Computed values

Compound & System & Theory & Remark & Result \\
\hline
hydroxylated (-111) surface of monoclinic HfO2 with 2.3 terminal OH/nm² and 2.3 bridging OH/nm² & band of the O-H stretch of OH bonded to Hf (one mode per cell) at the reacting site before the step O-H* + O-MoO2Cl* → (O)2MoO2* + HCl (earlier: MoO2Cl2 binds at O-H and loses Cl as HCl), simulation cell of 1.3 nm² & rev-vdW-DF2 & other bonds also changed, which the equation doesn't show & ⟨d⟩ of the stretching bonds 0.972 Å \\
Rh(cyclo[C(CH2)CHCHCHCH]) adsorbed on Rh(211) precovered with 5.6 O per nm² & 1.07 nm² cell & rev-vdW-DF2 & the search may have missed a lower arrangement of the layer & net charge of the adsorbed species by Bader analysis 0.31 e; ΔΦ_ads -1.09 eV; largest harmonic frequency of the adsorbed species 3158 cm-1 \\
amorphous In-Zn-O with In:Zn = 1:1 & Zn atom (neighbours O at 1.89, 1.93, 1.99 and 2.07 Å; nearest metal Zn at 2.82 Å; 2.58 Å from the defect) at interstitial H (charge +1; as a hydroxyl; nearest metals Zn at 2.3 Å, Zn at 2.3 Å, Zn at 2.6 Å, Zn at 2.9 Å and In at 3.0 Å) & r2SCAN ΔSCF & not checked against measurements; a learned potential made the glass; without the cell's charged background, about 0.2 eV higher per unit of positive charge & ΔEB(Zn 2p) with respect to the pristine-film Zn average 0.22 eV \\
low-density amorphous InGaZnO4 (4.75 g/cm³) & Zn atom (neighbours O at 1.94, 1.99, 2.00 and 2.02 Å; nearest metal Zn at 2.83 Å; 3.67 Å from the defect) at an O vacancy (charge +1; the missing O was bonded to 2 In and 1 Zn; nearest metals In at 2.1 Å, Zn at 2.4 Å, Zn at 2.8 Å, Zn at 3.7 Å and Ga at 4.0 Å) & HSE06 on r2SCAN geometries & a learned potential made the glass; this form is never the stable one in HSE06 & site-projected s spin magnetisation (PAW sphere) 0.003 electrons; p-orbital spin population in the atom's PAW sphere 0.002 electrons; d spin density integrated over the atom's PAW sphere 0.001 electrons \\
single-layer ZrS2 stacked on polar single-layer CuInP2Se6 & √3×√3-on-1×1 heterostructure, rotation angle θ = 30°, misfit strain in the polar layer, which is polarized away from the ZrS2 on its Cu-free side & rev-vdW-DF2 with spin-orbit coupling & not checked against measurements & minus the ionisation energy measured to the vacuum above, at Γ in the supercell's folded Brillouin zone -5.838 eV; layer-resolved VBM weight (layer 1, numbered bottom to top) 100 %; layer-resolved VBM weight (layer 2, numbered bottom to top) 0.00 %; conduction band edge at M in the supercell's folded zone, relative to the vacuum above -5.506 eV; share of the CBM partial charge density in layer 1 from the bottom 4 %; share of the CBM partial charge density in layer 2 from the bottom 96 % \\
amorphous SiO_x network with stoichiometry x = 1.5 (represented by Si44O66) & one HF molecule, at one cell's bottleneck, in a ring of 7 Si and 5 O atoms, centred 2.16 Å from the nearest atom of the undisturbed glass, closest contact H to O 1.61 Å, at the transition state & r2SCAN+rVV10 & the glass is a bond-switching model & Bader charge q_mol of the molecule -0.06 e; molecular bond length 0.959 Å; largest shift in position of a host atom 0.43 Å; host strain energy 0.31 eV \\
N2H4* → NH2NH* + H* on Mo(110) precovered with 7.1 CO/nm² & A = 1.12 nm² & rev-vdW-DF2 & not checked against measurements & ΔrE for separately adsorbed species -0.75 eV \\
a bilayer of GaSe-type Ga2SSe (S-Ga-Ga-Se from the bottom) on PtSe2 midway between AbC AccA and AbC BaaB stacking & sites lettered from the bottom, anions in capitals, strained to a common lattice & HSE06-D3(BJ) on r2SCAN+rVV10 geometries & not checked against measurements; sensitive to the layer spacing, which this method didn't relax & energy relative to AbC AccA stacking 26.64 meV per unit cell \\
(101) surface of α-cristobalite SiO2 with 4.9 Q³ silanols/nm² & band of the bend of OH bonded to Si (mixed with the Si-O stretch of OH bonded to Si; motion of the slab's own bonds; the higher in wavenumber of 2 such; one mode per cell) at the reacting site before the step Ga-O-H* + HfCl4 → Ga-O-HfCl3* + HCl (earlier: GaMe3 binds at O-H and loses Me as CH4, then H2O replaces the grafted group's Me with OH, releasing CH4 (twice)), simulation cell of 1.6 nm² & r2SCAN+rVV10 & - & share of the assigned vibration in the band 47 % \\
an O vacancy with added H and Cl near the interface of SiO2 on Si0.75Ge0.25(001) strained to Si & 0.3 Å into the Si0.75Ge0.25 from interface 1 & r²SCAN & one site in one model; not checked against measurements & passivation ΔE referenced to molecular H2 and Cl2, midgap Fermi level of Si0.75Ge0.25, negative if exothermic -1.99 eV; passivation reaction energy (negative if exothermic) from HCl (Fermi level at mid-gap of Si0.75Ge0.25) -1.02 eV \\
the aqueous oxidation of the Si-Si bond of SiF3-SiH3 (a cluster model of silicon) by H2O2 with NH3 & 3 further explicit waters, etchant at 1 mol/L, its parts already together, multistep oxidation & DLPNO-CCSD(T)/CBS//B3LYP-D4 plus ωB97M-V/SMD solvation & this method missed its lab check; in ωB97M-V/SMD it lies below a neighboring minimum, so is no barrier from that side & ΔG‡(TS2, H transfer) measured from the separated reactants at 25 °C 40.9 kJ mol⁻¹ \\
layered hexagonal (held flat) AlN with Mg on 16.7% of the cation sites and Ti on 16.7% of the cation sites & clamped to the wurtzite phase's (0001) plane at +2% biaxial strain, one quasi-random Al32Mg8Ti8N48 cell & r2SCAN+rVV10 & not checked against measurements & ΔE relative to the wurtzite film 123.5 meV per formula unit \\